hybrid DFT (HSE06) run on C dangling bond (backed by three Si, a C adatom over a second-layer C) with added SH near the interface of SiO2 on the polar faces of 4H-SiC, 0.4 Å into the amorphous SiO2 from interface 1, the Si face, (0001), of 4H-SiC against SiO2 (remark: one site in one model; a lower structure may be missing; the passivant also bonds to other atoms; the defect moves or rebonds away from this site; this method missed its lab check) finished: (+2/+1) charge transition level above the VBM of 4H-SiC = 0.81 eV